Computed values

| Formula | Theory | Most stable charge with Fermi level in mid gap [e] |
|---|---|---|
| free-standing ML WSi2N4 with O incorporated on an interior N lattice site | r2SCAN+rVV10 | 1 |
| substitutional Br on the Se site in freestanding InSe monolayer | r2SCAN+rVV10 | 1 |